Calculated properties

- tetragonal Mg1 O4 Se1 in I-4, vanadium-for-selenium substitution, 1 of 8 replaced: r2SCAN+rVV10 net spin moment of the cell 1 μB, largest spin moment on one atom 0.247 μB
- triclinic Cu1 O6 W1 Zn2 in P1, neutral oxygen monovacancy (VO) (site 5 of 6), periodic cell with 30 atoms: PBE0 net spin moment of the cell 1 μB, largest spin moment on one atom 0.753 μB
- Ga2Al3As5 in Cm, neutral As vacancy (site 3 of 5), 30-atom cell: WC (remark: doubtful) net spin moment of the cell 0.427 μB, largest spin moment on one atom 0.045 μB
- monoclinic ordered Sr0.75Ca0.25HfO3 in Pm, lutetium-for-hafnium substitution (LuHf) (site 2 of 2), 1 of 8 replaced: r2SCAN+rVV10 net spin moment of the cell 0.963 μB, largest spin moment on one atom 0.120 μB
- Sr2MoAlO6 in Fm-3m, neutral Al vacancy, 40-atom cell: HISS net spin moment of the cell 1 μB, largest spin moment on one atom 0.232 μB
- trigonal Cr1 Se4 Te2 W2 in P3m1, arsenic-for-selenium substitution (AsSe) (site 1 of 4), 1 of 16 replaced: rVV10 (remark: doubtful) net spin moment of the cell 0.134 μB, largest spin moment on one atom 1.699 μB
- ringwoodite (Mg2SiO4), cobalt-for-magnesium substitution (CoMg), 1 of 16 replaced: PBEsol+SOC net spin moment of the cell 2.997 μB, largest spin moment on one atom 2.517 μB, largest orbital moment on one atom, in size 0.779 μB
- ScIn5CN5 in P1, far pair: r2SCAN+rVV10 (remark: doubtful: the moment doesn't fit the electron count, so bands are partly filled on this k-mesh) net spin moment of the cell 1.89 μB, largest spin moment on one atom 0.601 μB
- galena (PbS), tungsten-for-lead substitution (WPb), 1 of 16 replaced: BLYP (remark: doubtful: the moment doesn't fit the electron count, so bands are partly filled on this k-mesh) net spin moment of the cell 3.28 μB, largest spin moment on one atom 2.244 μB
- triclinic Al1 As2 In2 P1 in P1, neutral arsenic self-interstitial (As_{i}), periodic cell with 24 atoms: PBEsol (remark: doubtful) net spin moment of the cell 0.122 μB, largest spin moment on one atom 0.022 μB
- hexagonal ordered Mg0.5Zn0.5O in P6_3mc, neutral magnesium monovacancy (VMg), periodic cell with 32 atoms: PBEsol+SOC net spin moment of the cell 1.993 μB, largest spin moment on one atom 0.392 μB, largest orbital moment on one atom, in size 0.006 μB
- tetragonal Al2 Cu1 Li1 Se4 in I-4, neutral lithium monovacancy (VLi), periodic cell with 64 atoms: DD-RSH-CAM (remark: doubtful) net spin moment of the cell 1 μB
- F2 O2 U1, sulfur-for-fluorine substitution (SF) in a sheet, 1 of 14 replaced: PBEsol net spin moment of the cell 1 μB, largest spin moment on one atom 0.589 μB
- trigonal Cs1 Fe1 Mo2 O8 in P-3, neutral cesium self-interstitial (Cs_{i}), periodic cell with 36 atoms: r2SCAN (remark: not the ground state) net spin moment of the cell 14 μB, largest spin moment on one atom 3.908 μB
- La2Sn2O7 in Fd-3m, Ta substituting for La, 1 in 8: rev-vdW-DF2 (remark: doubtful: the moment doesn't fit the electron count, so bands are partly filled on this k-mesh) net spin moment of the cell 1.75 μB, largest spin moment on one atom 0.677 μB
- monoclinic Ca2 La1 O6 Ru1 in Pc, sulfur-for-oxygen substitution (SO) (site 4 of 6), 1 of 24 replaced: PBEsol (remark: not the ground state) net spin moment of the cell 12 μB, largest spin moment on one atom 1.648 μB
- MnFePt2Ni4 in Pmm2, Pb substituting for Pt (next to 4 Mn, 6 Ni and 2 Pt), 1 in 8: r2SCAN (remark: doubtful) net spin moment of the cell 42.25 μB
- orthorhombic Mg1 Ni2 O5 in C222_1, neutral oxygen monovacancy (VO) (next to 2 Mg and 2 Ni), periodic cell with 32 atoms: HISS net spin moment of the cell 0.000 μB
- GdCo4B in P6/mmm, neutral Co vacancy (6-fold site), 36-atom cell: PBEsol (remark: doubtful: a reported test of magnetic order or of stability may not show what is said of it) net spin moment of the cell 59.42 μB
- CrF5 in C2/c, neutral F vacancy (site 3 of 3), 36-atom cell: rVV10 net spin moment of the cell 7 μB, largest spin moment on one atom 1.388 μB
- stannite CuMn2InSe4, chromium-for-manganese substitution (CrMn), 1 of 8 replaced: mBEEF net spin moment of the cell 1 μB, largest spin moment on one atom 4.375 μB
- double perovskite LiLa2MoO6, neutral molybdenum monovacancy (VMo), periodic cell with 40 atoms: r2SCAN net spin moment of the cell 2 μB
- monoclinic AlNbO4, cadmium-for-niobium substitution (CdNb), 1 of 6 replaced: r2SCAN net spin moment of the cell 3 μB, largest spin moment on one atom 1.012 μB
- orthorhombic Cl3 F1 K2 V1 in Immm, bromine-for-chlorine substitution (Br_{Cl}) (next to 1 V), 1 of 15 replaced: r2SCAN+D3(BJ)-ATM (remark: not the ground state) net spin moment of the cell 15 μB, largest spin moment on one atom 2.387 μB